Simulation summary

* 4H-SiC (P6$_{3}$mc), H$_{\mathrm{i}}$: the study of a defect in DD-RSH-CAM (with r2SCAN's lattice and size correction) acceptor charge transition level (CTL) of the defect above E$_{V}$ in DD-RSH-CAM 1.94 eV, deepest defect level from the nearest band edge (DD-RSH-CAM) 1.41 eV, E$_{C}$ − E$_{D}$ of interstitial hydrogen (DD-RSH-CAM) 1.41 eV, E$_{f}$(H_i⁺) at the VBM (DD-RSH-CAM, relative to H$_{2}$ gas) 1.22 eV